Simulation summary

1. Ti3WAl4 (C2/m): PBEsol bulk modulus B0 140 GPa
2. trigonal Ti2TaS5Se (P3m1), pressure: 3 GPa: r²SCAN+rVV10 calculated energy band gap 0.0 eV
3. tetragonal Pt4Ni (I4/m): HSE06 (remark: doubtful: a reported test of magnetic order or of stability may not show what is said of it) highest zone-center phonon frequency of the computed cell 199.6 cm⁻¹
4. tetragonal HfZrMoZn (P4mm): SevenNet-0 (machine-learned potential) bulk modulus B0 118 GPa
5. NbIrNiAl (F-43m): r2SCAN density 10.75 g/cm3, average nearest-neighbour interatomic distance 2.650 Å, length of lattice vector a 6.119 Å, Ni-site bond length averaged over the 8 nearest neighbours 2.650 Å
6. CsNaZrF6 (P312): r2SCAN (remark: without LO-TO splitting) ω_max(Γ) 568 cm⁻¹
7. rhombohedral ordered ScSe0.5S0.5 (R3m): PBEsol ΔEf -1.8 eV per atom
8. trigonal NiCuPb2 (P-3m1): PET-OMat-S (machine-learned potential) frequency of the lowest Γ-point optical mode (negative values denote imaginary frequencies) 85.04 cm⁻¹
9. tetragonal TaNi2Cu (I-4m2): EAM (force field) (remark: without LO-TO splitting) ω_max(Γ) 284 cm⁻¹
10. rhombohedral InAl4P4Sb (R3m): PET-MAD-S 1.6+D3(BJ) (machine-learned potential) (remark: without LO-TO splitting) ω_max(Γ) 464 cm⁻¹
11. monoclinic CdHgZn2Te4 (Cm), under uniaxial strain of +1% in the [100] direction: Stillinger-Weber (force field) (remark: without LO-TO splitting) ω_max(Γ) 266 cm⁻¹
12. hexagonal Ta6Ge2P (P-62m): PET-OMat-S (machine-learned potential) (remark: without LO-TO splitting) ω_max(Γ) 449 cm⁻¹